{"compound": "In5Ga2As2Sb5", "space_group": "R3m", "system": "neutral Sb vacancy (site 1 of 5), 42-atom cell, from the pure elements", "method": "HSE06", "remark": "doubtful: it includes the strain energy of another functional's geometry", "energy of formation [eV]": 2.35}
{"compound": "CaScInO₄", "space_group": "No. 36", "method": "PBEsol", "me* [mₑ]": 0.43}
{"compound": "Mg₃Zn₂Sn", "space_group": "No. 123", "system": "(110) facet, 9.4 Å film", "method": "BEEF-vdW", "DOS within ~0.2 eV of EF [states/eV per atom]": 0.390}
{"compound": "CuTe₂Se₂", "space_group": "No. 2", "system": "neutral V_Te, 30-atom cell", "method": "HSE06", "DOS within ~0.4 eV of EF [states/eV per atom]": 0.302}
{"compound": "CsTiTe₂", "space_group": "No. 15", "system": "neutral Csᵢ, 32-atom cell, from the pure elements", "method": "HSE06", "remark": "doubtful: it includes the strain energy of another functional's geometry", "energy of formation [eV]": 0.21}
{"compound": "Zr₃Ta₂WC₆", "space_group": "No. 1", "system": "neutral V_Zr (site 2 of 3), 36-atom cell", "method": "HSE06", "DOS within ~0.4 eV of EF [states/eV per atom]": 0.201}
{"compound": "Mo3B2", "space_group": "P4/mbm", "system": "Co substituting for Mo (12-fold site), 1 in 18", "method": "PBEsol", "DOS within ~0.4 eV of EF [states/eV per atom]": 0.525}
{"compound": "MgPb3S4", "space_group": "R-3m", "system": "(11-20) surface, 6.1 Å film", "method": "PBEsol", "VBM depth below vacuum [eV]": 4.63}
{"compound": "FeSi", "space_group": "Pm-3m", "system": "Ag substituting for Fe, 12.5% Ag", "method": "LDA", "remark": "doubtful", "DOS within ~0.4 eV of EF [states/eV per atom]": 0.714}
{"compound": "Pd₆CuAl₂", "space_group": "No. 69", "system": "(100) facet, 6.0 Å film", "method": "PBEsol", "WF [eV]": 4.88}
{"compound": "MnNi2", "space_group": "I41/amd", "system": "(001) surface, 5.4 Å film", "method": "HSEsol", "total magnetic moment per atom [Bohr magnetons per atom]": 1.87}
{"compound": "PtAl₄Ge", "space_group": "No. 123", "system": "(101) facet, 6.9 Å film", "method": "LDA", "WF [eV]": 4.08}